Computed values

compound, space group, system, theory, volume [Å^3/atom]
Au₆P₃Te₂Se, Cm, -, r2SCAN meta-GGA, 21.9
PtNiSi₄, R-3m, -, OFR2, 14.6
Ba₂AuAl₇, P-4m2, -, DFT (PBEsol), 22.6
Lu₂Pd₂Ge, Immm, -, DFT (PBEsol), 19.1
NiAs-type BaO, -, uniaxially strained by -2.4% along [1-100], SCAN, 20.3
Mo₄ZnGeC₂, P-6m2, -, PET-OMAD-S (machine-learned potential), 13.0
Ga₃AlBi₃As, Pm, -, HISS, 29.0
GaAl₃AsP₂Sb, Amm2, -, HISS, 22.8
RuRh₂Al₄, Cmmm, -, rev-vdW-DF2, 14.8
Ta₁₀MoW, P-1, -, HISS, 17.7
RbKCaSnO₄, P2/m, +1.5% isotropic strain within the (001) plane, DFT (PBEsol), 15.5
Y₃Au₃Ag₃Al₂Ga, Imm2, -, MS-PBEl, 19.6
CaCu₂Si, P6₃/mmc, -, DFT (PBEsol), 17.4
LiGaSeS, I212121, -, rev-vdW-DF2, 21.9
Ta₂MoSi₆, C222, -, DFT (PBEsol), 14.0
HfO, P-62m, -, SevenNet-0 (machine-learned potential), 12.4